First-principles data

Q: What does B1WC give for rhombohedral SrAsH (R3m) (-0.75% biaxial strain in the (0001) plane)?
A: The onset of strong absorption (10 per μm) is 2.641 eV, the reflectance at 589 nm is 22.24 %, the refractive index at 589 nm is 2.785, the extinction coefficient at 589 nm is 0.000, the refractive index at 193 nm is 2.368 and the extinction coefficient at 193 nm is 1.442.

Q: What does r2SCAN give for Bi2SeO6 (Cmce)?
A: The onset of strong absorption (10 per μm) is 2.075 eV, the reflectance at 589 nm is 24.28 %, the refractive index at 589 nm is 2.842, the extinction coefficient at 589 nm is 0.502, the refractive index at 193 nm is 2.679 and the extinction coefficient at 193 nm is 1.254.

Q: What does r2SCAN+D3(BJ) give for ZrS2 (P63/mmc)?
A: The onset of strong absorption (10 per μm) is 1.474 eV, the reflectance at 589 nm is 29.34 %, the refractive index at 589 nm is 3.054, the extinction coefficient at 589 nm is 0.924, the refractive index at 193 nm is 2.148 and the extinction coefficient at 193 nm is 1.978.
As measured, ZrS2 (P-3m1) has a refractive index of 1.74 (along c).

Q: What does PBEsol give for monoclinic InScC₃N₆ (Cm) (on the lattice of YScC3N6)?
A: The onset of strong absorption (10 per μm) is 2.534 eV, the reflectance at 589 nm is 22.14 %, the refractive index at 589 nm is 2.763, the extinction coefficient at 589 nm is 0.188, the refractive index at 193 nm is 1.876 and the extinction coefficient at 193 nm is 1.203.

Task: estimate the PBEsol result for monoclinic ordered Ge₀.₅Sn₀.₅S₀.₇₅Te₀.₂₅ (Cm).
Answer: onset of strong absorption (10 per μm) 0.833 eV, reflectance at 589 nm 61.98 %, refractive index at 589 nm 5.139, extinction coefficient at 589 nm 4.047, refractive index at 193 nm 1.183 and extinction coefficient at 193 nm 2.005

Task: estimate the SCAN result for cubic PbCaK₂I₆ (Fm3̄m).
Answer: onset of strong absorption (10 per μm) 3.606 eV, reflectance at 589 nm 12.78 %, refractive index at 589 nm 2.113, extinction coefficient at 589 nm 0.000, refractive index at 193 nm 1.950 and extinction coefficient at 193 nm 0.974

Task: estimate the HSE06 result for tetragonal ordered Hf₀.₂₅Zr₀.₅Ti₀.₂₅O₂ (I4/mmm).
Answer: onset of strong absorption (10 per μm) 3.966 eV, reflectance at 589 nm 16.73 %, refractive index at 589 nm 2.384, extinction coefficient at 589 nm 0.000, refractive index at 193 nm 2.783 and extinction coefficient at 193 nm 1.191

Q: What does PBEsol give for orthorhombic HgPbSe₂ (Pmc2₁)?
A: The onset of strong absorption (10 per μm) is 1.572 eV, the reflectance at 589 nm is 38.46 %, the refractive index at 589 nm is 3.702, the extinction coefficient at 589 nm is 1.399, the refractive index at 193 nm is 1.458 and the extinction coefficient at 193 nm is 1.739.

Q: What does PBEsol give for tetragonal SnRb₂H₅F (I4mm)?
A: The onset of strong absorption (10 per μm) is 4.342 eV, the reflectance at 589 nm is 9.541 %, the refractive index at 589 nm is 1.894, the extinction coefficient at 589 nm is 0.001, the refractive index at 193 nm is 1.914 and the extinction coefficient at 193 nm is 1.297.

Q: What does QSGW give for PbGe3Te4 (R3m) (at 1 GPa)?
A: The onset of strong absorption (10 per μm) is 1.266 eV, the reflectance at 589 nm is 56.87 %, the refractive index at 589 nm is 5.269, the extinction coefficient at 589 nm is 3.093, the refractive index at 193 nm is 0.955 and the extinction coefficient at 193 nm is 2.025.

Task: estimate the r2SCAN result for trigonal Zn₂BePbTe₄ (P3m1).
Answer: onset of strong absorption (10 per μm) 2.434 eV, reflectance at 589 nm 28.39 %, refractive index at 589 nm 3.246, extinction coefficient at 589 nm 0.320, refractive index at 193 nm 1.355 and extinction coefficient at 193 nm 2.219

Q: What does r2SCAN-L give for trigonal Zn₂BaAs₂ (P3̄m1)?
A: The onset of strong absorption (10 per μm) is 1.618 eV, the reflectance at 589 nm is 41.14 %, the refractive index at 589 nm is 3.986, the extinction coefficient at 589 nm is 1.494, the refractive index at 193 nm is 1.050 and the extinction coefficient at 193 nm is 2.205.

Q: What does evGW0@r2SCAN give for orthorhombic yttrium scandate (YScO₃) (Pnma) (-3% uniaxial strain along [001])?
A: The onset of strong absorption (10 per μm) is 7.526 eV, the reflectance at 589 nm is 10.32 %, the refractive index at 589 nm is 1.946, the extinction coefficient at 589 nm is 0.000, the refractive index at 193 nm is 2.303 and the extinction coefficient at 193 nm is 0.000.

Task: estimate the r2SCAN result for rhombohedral Ga₂MgGeO₆ (R3) (on the lattice of MgGa2SnO6).
Answer: onset of strong absorption (10 per μm) 4.342 eV, reflectance at 589 nm 11.17 %, refractive index at 589 nm 2.004, extinction coefficient at 589 nm 0.000, refractive index at 193 nm 2.294 and extinction coefficient at 193 nm 0.452

Task: estimate the TPSS result for orthorhombic ordered Ba₀.₂₅Sr₀.₇₅O₂ (Pmm2) (+3.38% shear strain between [001] and [100]).
Answer: onset of strong absorption (10 per μm) 6.177 eV, reflectance at 589 nm 7.644 %, refractive index at 589 nm 1.764, extinction coefficient at 589 nm 0.000, refractive index at 193 nm 2.144 and extinction coefficient at 193 nm 0.204

Task: estimate the PBEsol result for SiC (P3m1) (+2% uniaxial strain along [1-100], other dimensions held).
Answer: onset of strong absorption (10 per μm) 4.469 eV, reflectance at 589 nm 23.19 %, refractive index at 589 nm 2.857, extinction coefficient at 589 nm 0.000, refractive index at 193 nm 4.065 and extinction coefficient at 193 nm 2.390
When unstrained SiC (phase not stated) is measured, the refractive index is 2.55.

Task: estimate the HSE06 result for orthorhombic PbSrPI (Pmm2).
Answer: onset of strong absorption (10 per μm) 2.064 eV, reflectance at 589 nm 29.28 %, refractive index at 589 nm 3.242, extinction coefficient at 589 nm 0.585, refractive index at 193 nm 1.400 and extinction coefficient at 193 nm 1.389

Task: estimate the HSEsol result for AgSnTlS3 (Cmcm).
Answer: onset of strong absorption (10 per μm) 2.097 eV, reflectance at 589 nm 34.77 %, refractive index at 589 nm 3.810, extinction coefficient at 589 nm 0.477, refractive index at 193 nm 1.524 and extinction coefficient at 193 nm 1.895

Q: What does r2SCANh give for Zr4Au4AlGa3 (P-43m) (+3% uniaxial strain along [001])?
A: The onset of strong absorption (10 per μm) is 1.453 eV, the reflectance at 589 nm is 48.69 %, the refractive index at 589 nm is 5.337, the extinction coefficient at 589 nm is 1.203, the refractive index at 193 nm is 1.595 and the extinction coefficient at 193 nm is 2.051.

Task: estimate the r2SCAN result for chalcopyrite magnesium silicon phosphide (-0.5% uniaxial strain along [100]).
Answer: onset of strong absorption (10 per μm) 3.100 eV, reflectance at 589 nm 27.19 %, refractive index at 589 nm 3.179, extinction coefficient at 589 nm 0.002, refractive index at 193 nm 1.833 and extinction coefficient at 193 nm 2.473

Q: What does GW (G₀W₀@r2SCAN) give for Bi3GaS3Te3 (Pm) (-1.2% biaxial strain in the (001) plane)?
A: The onset of strong absorption (10 per μm) is 2.033 eV, the reflectance at 589 nm is 44.91 %, the refractive index at 589 nm is 4.977, the extinction coefficient at 589 nm is 0.645, the refractive index at 193 nm is 0.928 and the extinction coefficient at 193 nm is 1.820.

Task: estimate the HSE06 result for hexagonal barium fluoride (BaF₂) (P6₃/mmc).
Answer: onset of strong absorption (10 per μm) 8.945 eV, reflectance at 589 nm 5.070 %, refractive index at 589 nm 1.581, extinction coefficient at 589 nm 0.000, refractive index at 193 nm 1.693 and extinction coefficient at 193 nm 0.000
Experimentally, BaF2 (Fm-3m) has a refractive index of 1.47 (nominal over transparency range).

Task: estimate the mBEEF result for orthorhombic RbFr₃BrCl₃ (Amm2) (on the lattice of Fr3KBrCl3).
Answer: onset of strong absorption (10 per μm) 6.052 eV, reflectance at 589 nm 5.449 %, refractive index at 589 nm 1.609, extinction coefficient at 589 nm 0.000, refractive index at 193 nm 1.927 and extinction coefficient at 193 nm 0.232

Q: What does r2SCAN give for tetragonal ordered AgAl₀.₅Ga₀.₅Se₂ (I4̄)?
A: The onset of strong absorption (10 per μm) is 2.588 eV, the reflectance at 589 nm is 24.42 %, the refractive index at 589 nm is 2.942, the extinction coefficient at 589 nm is 0.181, the refractive index at 193 nm is 2.243 and the extinction coefficient at 193 nm is 1.824.